DFT results

At the r2SCAN+rVV10 level, La4BiAs3 (Pmmm) shows an interband contribution to ε_2 at 0.5 eV of 8.3, an interband contribution to ε_2 at 0.75 eV of 11, an interband contribution to ε_2 at 1 eV of 10, an interband contribution to ε_2 at 1.25 eV of 9.5, an interband contribution to ε_2 at 1.5 eV of 9.8 and an interband contribution to ε_2 at 2 eV of 8.2.
At the r2SCAN+rVV10 level, PmCuPBr (R-3m, rhombohedral) shows a cell volume per atom of 22.9 Å³ per atom.